{"compound": "bare Ru(0001) versus methylated amorphous SiO2 (SiOCH model) with 2.8 Si-CH3 per nm² and 1.4 OH per nm²", "system": "initial uptake of bis(ethylcyclopentadienyl)ruthenium after the inhibitor 1-hexyne (100 Pa; a layer with a one-molecule gap in each cell wherever it stays), precursor gas at 10 Pa", "method": "transition-state theory on rev-vdW-DF2//r2SCAN+rVV10 (no better than guessing on published processes)", "remark": "this method missed its lab check on sticking probabilities; first steps on ideal surfaces, not a film's selectivity; one patch of a glass that a learned potential made; the limits are for a further step that takes 1 s or no time; the slab may have a lower form; this approach missed its lab check on selectivity; uptake on Ru(0001) is rough; uptake on SiOCH may be too high", "lower limit of log_10[R_uptake(Ru(0001))/R_uptake(SiOCH)] at 150 °C": -11.7, "upper bound for the uptake rate on Ru(0001) relative to that on SiOCH, as log10, at 150 °C": -8.8}